First-principles data

Q: What does harmonic transition-state theory on r2SCAN+rVV10//rev-vdW-DF2 give for the surface step MoO(OH)Br2* + H* → MoOBr2* + H2O* on the (321) face of molybdenum (remark: the same calculation in rev-vdW-DF2 missed its lab check on barriers; only an estimate, as no saddle converged; further bonds break past the saddle)?
A: The lg(kf/s⁻¹) at 200 °C, site-normalised, unit coverages is -1.5, the lg(kf/s⁻¹) at 300 °C, site-normalised, unit coverages is 1.3 and the lg(kf/s⁻¹) at 400 °C, site-normalised, unit coverages is 3.3.